Simulation summary

1. amorphous InGaZnO4 generated with a cooling rate of 270 K/ps, O atom (bonded to 2 Ga and 1 Zn; 2.74 Å from the defect) at an O vacancy holding two H (charge +2; as one H on metal and a hydroxyl; the missing O was bonded to 2 Ga and 1 Zn; nearest metals Ga at 1.8 Å, Zn at 1.9 Å, Ga at 2.4 Å, In at 2.8 Å and Zn at 3.6 Å): r²SCAN (remark: not checked against measurements; a learned potential made the glass; includes a lasting rearrangement of the glass; without the cell's charged background, about 0.2 eV higher per unit of positive charge; with the core hole its sign may differ) initial-state O 1s core-level shift (CLS) from the mean O binding energy in the defect-free film -0.16 eV, initial-state O 1s core-level shift (CLS) from the same atom's binding energy in the pristine structure 0.31 eV